Calculated properties

[HSE06 on r2SCAN geometries] InGaZnO4 (amorphous, quench rate = 3 K/ps), Zn atom (with a share of the trapped electrons; neighbours O at 2.06 and 2.08 Å; nearest metal Zn at 2.53 Å; 1.34 Å from the defect) at an O vacancy holding one H (charge -1; as H on metal; the missing O was bonded to 2 Ga and 2 Zn; nearest metals Zn at 1.3 Å, Zn at 1.6 Å, Ga at 2.3 Å, In at 2.8 Å and Ga at 3.2 Å) (remark: such values missed their lab check; a learned potential made the glass; it may ionize in a larger cell; metals trap two of the electrons, and in HSE06 such forms are almost never as stable as charge +1; the sign means little, as η is near 1): C_Q (e²qQ/h) of ⁶⁷Zn = 23.4 MHz, electric field gradient asymmetry parameter = 0.97